Within r²SCAN ΔSCF on r²SCAN+rVV10 geometries, a C atom (in C5H5; bonded to H and 2 C, and to Si of the surface) of reacted MgCp2 (split into C5H5Mg (on O) and C5H5 (on Si)) on SiO₂ (amorphous, dried, strained and exposed Si, free OH: 1.4/nm²) (coverage 0.69 per nm²) (remark: not checked against measurements; one small patch, and a learned potential made the glass; the surface is metastable, as it has a lower form; other products may be lower) is found to have a ΔBE(C 1s) vs. C bonded to H, 2 C and Mg in MgCp2(g) of 0.34 eV, an initial-state part of the C 1s shift (relative to C bonded to H, 2 C and Mg in gaseous MgCp2) of 0.85 eV and a final-state (screening) part of the C 1s shift (relative to C bonded to H, 2 C and Mg in gaseous MgCp2) of -0.51 eV.